{"formula": "Si", "case": "Sn substitutional neighboring a Zn substitutional, charge -1, spin 1/2, about C3v symmetry, nucleus: Si with 4 Si at 2.35 to 2.36 Å, 5.99 Å from the atom with the most spin, mean of 3 alike", "xc": "HSE06", "remark": "the isotropic part lacks core polarization", "principal ²⁹Si hyperfine value (smallest in size) [MHz]": -6.51, "principal ²⁹Si hyperfine value (middle in size) [MHz]": -6.84, "principal ²⁹Si hyperfine value (largest in size) [MHz]": -11.9}
{"formula": "bare a-InGaZnO₄", "case": "surface Ga atom (bonded to 3 O, and to F of the adsorbate; 1.1 Å below the adsorbate-free surface's top heavy atom) beside intact adsorbed MoF6, adsorbate coverage of 0.86 per nm²", "xc": "r²SCAN+rVV10", "remark": "one small patch, and a learned potential made the glass; partly dissociated, with a bond stretched by over 18%; a bond of the surface opens", "shortest bond length Ga-O [Å]": 1.79, "longest bond length Ga-O [Å]": 1.88, "bond length Ga-F (to the adsorbate) [Å]": 1.83}